r²SCAN molecular dynamics gives one impact of a neutral 25 eV Ar atom on α-quartz SiO2(0001) with 9.7 geminal silanols per nm² (incident along the normal, on a line that passes 1.53 Å from O at the top and 1.77 Å from H 0.1 Å below the top, slab at 0 K, depths below the host's highest atom, negative above it) (remark: one trajectory, not a mean) a depth z of the projectile 1.2 fs into the simulation of -2.97 Å, a depth z of the projectile 7.1 fs into the simulation of -2.32 Å, a depth z of the projectile 13 fs into the simulation of -1.68 Å, a depth z of the projectile 19 fs into the simulation of -1.05 Å, a depth z of the projectile 25.3 fs into the simulation of -0.44 Å and a depth z of the projectile 32.4 fs into the simulation of 0.09 Å.

r²SCAN molecular dynamics gives one impact of a neutral 25 eV Xe atom on HfO2(-111) (monoclinic, clean surface) (along the normal, aimed 0.1 Å from the highest Hf atom, closest distance of the line 1.69 Å to O at the top and 0.10 Å to Hf 0.9 Å below the top, with the slab at 0 K, depths taken from the host's highest atom, positive beneath, negative above) (remark: one trajectory, not a mean) a depth z of the projectile 1.3 fs into the simulation of -3.87 Å, a depth z of the projectile 11.6 fs into the simulation of -3.25 Å, a depth z of the projectile 22.3 fs into the simulation of -2.60 Å, a depth z of the projectile 33 fs into the simulation of -1.95 Å, a depth z of the projectile 43.8 fs into the simulation of -1.33 Å and a depth z of the projectile 55.7 fs into the simulation of -0.85 Å.